{"compound": "C₁₆H₃₉NaO₆Si₃", "space_group": "R3", "method": "r2SCAN+rVV10", "volume per atom [Å3/atom]": 8.7}
{"compound": "TiICl₂", "space_group": "Amm2", "method": "r2SCAN+U+rVV10", "volume per atom [Å3/atom]": 30.2}
{"compound": "Mn₂Ga₂Si", "space_group": "P3̄m1", "method": "r²SCAN", "volume per atom [Å3/atom]": 14.4}
{"compound": "ordered Hf₀.₅Zr₀.₅N", "space_group": "R3̄m", "method": "r²SCAN", "volume per atom [Å3/atom]": 11.8}